Hf2RhCu3Al2 [No. 156] by HISS → calculated band gap E_g 0.00 eV
KPb3 [R-3m] by WC → K_0 23 GPa
CuGaOSe [No. 156], at a pressure of 7.5 GPa by HSE03 → calculated band gap E_g 0.70 eV
HfTi3Sn2 [No. 164] by SCAN (remark: doubtful: the average over energy may be far from the value at the Fermi level itself, and can even change the other way) → electronic density of states near the Fermi level (within about 0.4 eV) 0.809 states/eV per atom
MgCd2Zn2O5 [No. 119], ε_biax = -1.6% in the (001) plane by HSE06 → absorption edge at α = 10 μm⁻¹ 2.832 eV, reflectance at 589 nm 15.98 %, n at 589 nm 2.313, extinction coefficient k at 589 nm 0.193, n at 193 nm 1.888, extinction coefficient k at 193 nm 0.398
Mo4S5Se2Te [P3m1] by GFN1-xTB (tight binding) (remark: doubtful: it relaxed to a cell whose proportions differ from the given one's by over 8%) → electron effective mass m* 0.86 m₀
LaLuP2 [No. 123], P2/m site ordering, fraction of unlike pairs = 67% by PBEsol → electronic density of states near the Fermi level (within about 0.4 eV) 0.170 states/eV per atom, total energy with respect to the R-3m-ordered phase 73.94 meV atom⁻¹
MgHCl [P63/mmc] by r²SCAN → m_h* (harmonic average over directions) 0.872 m₀